WMoSe4 [Pmma], sheet, 2 layers by LDA → ionisation energy 5.29 eV
Sn2Pb5S4Se3 [No. 5], neutral S vacancy (site 4 of 4), 28-atom supercell by HSE03 (remark: doubtful: the step to a band edge, which was taken from another method's bands, may not hold here) → calculated electronic gap between occupied and empty levels 0.043 eV
zinc-blende GaN [F-43m], (110) surface, 15.9 Å film by optB86b-vdW (remark: doubtful: it includes the strain energy of another functional's geometry) → E_surf 2.10 J/m^2
Ti2HfCN2 [Imm2], (010) surface, 4.3 Å film by GGA-PBEsol → work function Φ 2.83 eV
CdHg4SeTe4 [No. 160], (11-20) surface plane, d_slab = 4.6 Å by r2SCAN+rVV10 (remark: doubtful: it includes the strain energy of another functional's geometry) → E_surf 0.23 J/m^2
ZrHf3Sn2Ba2O12 [No. 8] by GGA-PBEsol → ρ 7.736 g/cm3, mean nearest-neighbor separation 2.152 Å, unit-cell edge length a 8.334 Å, lattice constant b 8.282 Å, c lattice constant 9.261 Å, conventional unit cell angle β 116.7 deg
Sn2SeO3 [No. 166], As replacing Se, 1/4 substitution by LAK → net magnetic moment of the simulation cell (spin only) 1 μB, maximum site-projected spin moment 0.336 μB
elemental silicon-III, neutral interstitial O atom, 32-atom cell, μ_i = μ_i(pure element) by GGA-PBE (remark: doubtful: it includes the strain energy of another functional's geometry) → energy of formation -2.72 eV